[MACE-MPA-0+D3(BJ) (machine-learned potential)] triclinic C2H6N10S2 [P-1]: B_0 = 24 GPa
[DFT (PBEsol)] orthorhombic Ag2PtI3Br [Amm2] (remark: without LO-TO splitting): top zone-centre optical mode = 231 1/cm
[PET-OMat-S (machine-learned potential)] kesterite-type CZGeS, -3% uniaxial strain along [110]: energy difference ΔE with respect to the unstrained lattice = 5.255 meV/atom, uniaxial tensile stress (negative in compression) = -2.939 GPa
[HSE06 hybrid DFT] Ba3HfZr2Sb6 [C2/m]: mean atomic volume = 32.2 Å³ per atom